Simulation summary

Calculations on n-type conduction in orthorhombic TiGeO₄ (Cmmm, No. 65) with r2SCAN + spin-orbit coupling yield a highest power factor over relaxation time (with a coefficient of at least 100 microvolt per K, 600 K) of 10 ×10¹⁰ W/(m K² s).

Calculations on Zr2(AsO4)2(SO4) (Cc) with r2SCAN (remark: signs depend on the cell's orientation) yield a second-harmonic coefficient (d11) of -0.26 pm/V, a second-harmonic coefficient (d31) of -0.24 pm/V, a second-harmonic coefficient (d13) of -0.12 pm/V, a second-harmonic coefficient (d33) of -0.12 pm/V, a second-harmonic coefficient (d32) of 0.06 pm/V and a second-harmonic coefficient (d12) of 0.05 pm/V.

With r2SCAN, we obtain for orthorhombic Ti₂CaO₅ (Pbam, No. 55) (evaluated at temperature T = 300 K) a cubic forces at classical thermal displacements percent of harmonic of 15, a four phonon percent of heat carrying phonons scattering of 9 and a tunnelling percent of conductivity of 25.

With HSE06 + spin-orbit coupling, we obtain for p-type carriers in monoclinic CuH₁₀C₁₀P₂O₂I (C2, No. 5) a Seebeck coefficient at 900 K (doping 1e+18 per cm³) of 676 μV/K, a Seebeck coefficient at 900 K (doping 1e+19 per cm³) of 477 μV/K, a Seebeck coefficient at 900 K (doping 1e+20 per cm³) of 276 μV/K and a Seebeck coefficient at 900 K (doping 1e+21 per cm³) of 60 μV/K.

Calculations on tetragonal BiInPt₂Ti₂ (I4̄2d, No. 122) with r2SCAN yield a rms displacement along one axis at 0 K (Ti) of 0.042 Å, a rms displacement along one axis at 0 K (Pt) of 0.030 Å, a rms displacement along one axis at 0 K (In) of 0.035 Å and a rms displacement along one axis at 0 K (Bi) of 0.030 Å.

With r2SCAN+rVV10, we obtain for triclinic TeSO₅ (P1̄, No. 2) a volume of 13 Å³/atom.

Calculations on tetragonal ZnCu₂Sr₂O₂Se₂ (I4/mmm, No. 139) with r2SCAN yield a mean on site force constant (Sr) of 101 N/m, a mean on site force constant (Cu) of 34 N/m, a mean on site force constant (Zn) of 146 N/m, a mean on site force constant (O) of 126 N/m and a mean on site force constant (Se) of 102 N/m.

Calculations on cubic IrBaP (P2₁3, No. 198) with r2SCAN yield a resistivity rise at 300 K of 0.38 % per K, a resistivity at 77 K of 8.1 μΩ cm, a resistivity of 8nm wire along best of three axes at 300 K of 95 μΩ cm, a current weighted mean free path at 300 K of 7.1 nm, a Drude lifetime at 300 K of 15 fs and an electronic thermal conductivity by Wiedemann Franz at 300 K of 13 W/(m K).